With r2SCAN with half a core hole, we obtain for an O atom (neighbours In at 2.07 Å (which has 5 O), In at 2.13 Å (5 O), In at 2.17 Å (5 O), In at 2.42 Å (6 O); 3.99 Å from the defect) at an O vacancy (charge +2; the missing O was bonded to 2 In and 1 Zn; nearest metals Zn at 1.5 Å, In at 2.1 Å, Zn at 2.7 Å, In at 2.9 Å and Zn at 3.1 Å) in amorphous In-Zn oxide (In:Zn = 2:1) (remark: such values missed their lab check; a learned potential made the glass) a shift in the O K-edge absorption threshold with respect to the same atom without the defect of -0.48 eV and a shift in the center of gravity of the O K-edge absorption relative to the same atom without the defect of -0.27 eV.
With r2SCAN with a full core hole, we obtain for the O atom (of those within 4 Å) whose 1s level changes most at an O vacancy (charge +2) in a-InZnO (In:Zn = 1:1) (remark: such values missed their lab check; a learned potential made the glass; some sites aren't minima in HSE06; some sites include a lasting rearrangement of the glass) a highest value over 32 sites of the oxygen K-edge X-ray absorption onset shift, referenced to the same atom without the defect of 0.66 eV, a variability (1 SD) of the O K-edge absorption threshold shift across 32 sites of 0.40 eV, a mean shift of the O K-edge absorption onset for the 9 sites coordinated by 2 In and 2 Zn, relative to the same atom in the defect-free structure of -0.20 eV, a shift of the O K-edge absorption onset relative to the same atom without the defect, mean over the 4 sites bonded to 3 In of -0.12 eV, a mean shift of the O K-edge absorption onset for the 8 sites coordinated by 3 In and 1 Zn, relative to the same atom in the defect-free structure of -0.13 eV and a mean shift of the O K-edge absorption onset for the 6 sites coordinated by 1 In and 3 Zn, relative to the same atom in the defect-free structure of -0.11 eV.
Calculations on an O atom (neighbours Ga at 1.84 Å (which has 4 O), Ga at 1.84 Å (4 O), Ga at 1.96 Å (5 O); 2.37 Å from the defect) at an O vacancy (charge +2; the missing O was bonded to 3 Ga; nearest metals Ga at 2.1 Å, Ga at 2.3 Å, Ga at 2.7 Å, Ga at 2.7 Å and Ga at 3.8 Å) in a-InGaO (In:Ga = 1:5) with r2SCAN with a full core hole (remark: such values missed their lab check; a learned potential made the glass) yield a shift in the O K-edge absorption threshold with respect to the same atom without the defect of 0.43 eV and a shift in the center of gravity of the O K-edge absorption relative to the same atom without the defect of 0.26 eV.
With r2SCAN with a full core hole, we obtain for an O atom (neighbours Zn at 1.93 Å (which has 4 O), Zn at 1.94 Å (4 O), Zn at 1.96 Å (4 O), Zn at 2.06 Å (5 O); 3.55 Å from the defect) at an O vacancy (charge 0; the missing O was bonded to 4 Zn; nearest metals Zn at 1.5 Å, Zn at 1.6 Å, Zn at 2.3 Å, Zn at 2.4 Å and Zn at 3.6 Å) in a-GaZnO (Ga:Zn = 1:5) (remark: such values missed their lab check; a learned potential made the glass) a shift in the O K-edge absorption threshold with respect to the same atom without the defect of -0.11 eV and a shift in the center of gravity of the O K-edge absorption relative to the same atom without the defect of 0.20 eV.
With r2SCAN with half a core hole, we obtain for an O atom (neighbours Ga at 1.88 Å (which has 5 O), Ga at 2.02 Å (6 O), In at 2.17 Å (6 O), In at 2.33 Å (6 O); 2.68 Å from the defect) at an O vacancy (charge +2; the missing O was bonded to 1 In and 2 Ga; nearest metals Ga at 2.1 Å, In at 2.1 Å, Ga at 2.2 Å, Ga at 2.6 Å and Ga at 3.4 Å) in amorphous In-Ga oxide (In:Ga = 1:2) (remark: such values missed their lab check; a learned potential made the glass; includes a lasting rearrangement of the glass) a shift in the O K-edge absorption threshold with respect to the same atom without the defect of -0.10 eV and a shift in the center of gravity of the O K-edge absorption relative to the same atom without the defect of -0.48 eV.
With r2SCAN with half a core hole, we obtain for an O atom (neighbours Ga at 1.82 Å (which has 4 O), In at 2.04 Å (5 O), In at 2.26 Å (4 O); 3.21 Å from the defect) at an O vacancy (charge 0; the missing O was bonded to 2 In and 1 Ga; nearest metals In at 1.9 Å, In at 2.0 Å, Ga at 2.9 Å, Zn at 3.9 Å and Zn at 4.0 Å) in InGaZnO4 in a low-density amorphous state at 5.53 g/cm³ (remark: such values missed their lab check; a learned potential made the glass) a shift in the O K-edge absorption threshold with respect to the same atom without the defect of -0.26 eV and a shift in the center of gravity of the O K-edge absorption relative to the same atom without the defect of -0.09 eV.